Calculated properties

Formula; Symmetry; Functional; Remark; Enthalpy of formation [eV per atom]
Ca3Zn; Pm-3m; DFT-HSE06; doubtful: it includes the strain energy of another functional's geometry; 0.05